Simulation summary

According to HISS+SOC, CuPd₂Sn intermetallic in #225 has a density of states within about 0.2 eV of the Fermi level of 0.286 states/eV per atom and a mean Fermi velocity of 12.23 10⁵ m/s.